According to harmonic transition-state theory on RPBE//rev-vdW-DF2, the reaction Mo(C2H5)Cl4* → Mo(C2H4)Cl4* + H* on Mo(110) (remark: only an estimate, as no saddle converged; a reactant or product has no intact minimum) has a 300 °C reverse rate constant per site at unit coverages, log10(k/s⁻¹) of 3.1.
According to harmonic transition-state theory on optB88-vdW//rev-vdW-DF2, SiBr<sub>2</sub>I<sub>2</sub>* decomposition to SiBrI<sub>2</sub>* + Br* on the Si termination of C49-TiSi<sub>2</sub>(021) in the a < c < b cell setting (remark: the same calculation in rev-vdW-DF2 missed its lab check on barriers; the surface itself rearranges; an adsorbate has partly split; the path may rise further; only an estimate, as no saddle converged) has a 300 °C reverse rate constant per site at unit coverages, log10(k/s⁻¹) of -0.2.
According to harmonic transition-state theory on optB88-vdW//rev-vdW-DF2, bromine transfer from adsorbed MoO<sub>2</sub>Br to the Si-terminated (10-11) surface of hexagonal MoSi<sub>2</sub> to form adsorbed MoO<sub>2</sub> (remark: the same calculation in rev-vdW-DF2 missed its lab check on barriers; the surface itself rearranges) has a 300 °C reverse rate constant per site at unit coverages, log10(k/s⁻¹) of 6.5.
According to harmonic transition-state theory on RPBE//rev-vdW-DF2, the reaction Ru(cymene)(chd)* → Ru(cyclo[CH2CHCHCHCHCH])(cymene)* + H* on Ru(10-11) (chd: 1,3-cyclohexadiene, cymene: p-cymene) (remark: a lower path, on which other bonds change too, may exist) has a 300 °C reverse rate constant per site at unit coverages, log10(k/s⁻¹) of -8.4 and a log10 of the reactive sticking coefficient at 300 °C of -13.9.